CuGe2P3(001) (space group Cc) by r²SCAN (remark: may be polar) => surface energy 0.89 J/m2
AuCu3-type LaTl3(110) by r²SCAN => surface energy 0.74 J/m2
B2 AuZn(211) by r²SCAN => surface energy 0.91 J/m2
Zr6AgAu (space group Pm-3), (100) surface by r²SCAN => surface energy 1.81 J/m2